formula  space group  system  functional  remark  net magnetization [μB per atom]
MoIr₂Co(100) slab  I4/mmm  t_film = 5.7 Å  GGA-PBEsol  -  0.3
Mn₃Ga₄  R3̄m  -  HISS  -  1.6
double perovskite La₂NiTiO₆(010) slab  -  t_film = 11.1 Å  r²SCAN+rVV10  -  0.2
Ti₂WCo₃Ge₃(010) slab  Amm2  t_film = 20.9 Å  HSE  -  0.4
WIr  -  (110) film, parent-cubic {100} orientation, thickness of about 8 Å, with replacement of the outermost iridium by cobalt  GGA-PBEsol  -  0.1
Ca3FeN3  Cmcm  (110) surface, 12.8 Å film  r²SCAN  -  0.4
Fe₁₃CoIr₂  P4/mmm  -  PBEsol+SOC  -  2.3
Mn₂FeCo  -  (11-20) film, ~7 Å thick, outermost Mn replaced by Cr  DFT-LDA  doubtful  0.8